ScZr$_2$Si$_2$ [P4/mbm] by r²SCAN → shear modulus 90 GPa, Young's modulus of elasticity 217 GPa
Ca$_3$Zn$_4$Si$_4$ [Immm] by r²SCAN → mass per unit volume 3.83 g/cm³, formation energy with respect to competing phases 3 meV atom⁻¹, cohesive energy per atom 3.25 eV atom⁻¹, DOS(E$_F$) 0.24 per eV per atom
(10-11) La$_3$CuGeS$_7$ surface [P6$_3$] by r²SCAN (remark: may be polar) → surface energy per unit area 0.73 J/m²
(021) LiNb$_2$O$_5$ surface [Cmcm] by r²SCAN → WF 2.25 eV
Er2TeS [R3m], (01-12) surface by r²SCAN → adsorption energy of the undissociated H$_2$ molecule with the r²SCAN meta-GGA -0.30 eV
Sr$_2$MgTi$_3$O$_9$ [P4/mmm] by r2SCAN+rVV10 → electron density-of-states effective mass 1.67 m_e, hole density-of-states effective mass 5.68 m_e, smallest vertical gap to the next band up among states near the conduction band edge 0.00 eV, electron effective mass in the lightest direction 0.54 m_e, effective electron mass m$_n$* in the direction of largest mass 1.36 m_e, absolute CBM offset between spin channels 0.00 eV
Ca$_{16}$Cr$_{15}$SeO$_{48}$ [P-1] by r2SCAN+U → cell volume per atom 10.5 Å3/atom
fcc Fe$_{23}$B$_6$ by r²SCAN → net spin moment 1.98 μB per atom
(11-21) ZrNiAl surface [P-62m] by r²SCAN (remark: on the NiAl side of (11−21), next to Ni) → E$_a$(H$_2$* dissociation, r2SCAN) 0.01 eV, r2SCAN transition-state energy for H$_2$ dissociation -0.53 eV
CoIn11W12O48 [Cmmm] by r2SCAN+U (remark: the magnetic order is undecided) → largest atom-resolved magnetic moment 2.60 Bohr magnetons, μ_0M_s 0.19 T, unsigned degree of spin polarisation at E$_F$ 100 %, energy by which FM order is favored over the best competing order 1 meV per magnetic atom
PuNi$_2$Si$_2$ [I4/mmm] by r²SCAN → mass per unit volume 9.25 g/cm³, formation energy with respect to competing phases -50 meV atom⁻¹, cohesive energy per atom 5.12 eV atom⁻¹, DOS(E$_F$) 0.96 per eV per atom
Sc$_5$Si$_4$ [Pnma] by PBEsol → mass per unit volume 3.38 g/cm³, formation energy with respect to competing phases 24 meV atom⁻¹, DOS(E$_F$) 1.04 per eV per atom
CdAl$_4$P$_4$Se [R3m] by r²SCAN → cell volume per atom 21.8 Å3/atom
(011) Ba$_6$Mg$_7$F$_{26}$ surface [Immm] by r²SCAN → surface energy per unit area 0.70 J/m²
AuZr$_7$O$_{16}$ [P1] by r²SCAN (remark: the magnetic order is undecided) → largest atom-resolved magnetic moment 0.38 Bohr magnetons, μ_0M_s 0.04 T, energy by which FM order is favored over the best competing order -1 meV per magnetic atom
NaC$_6$H$_3$O$_5$N$_2$·H$_2$O [C2] by HSE06 → calculated smallest direct gap 2.73 eV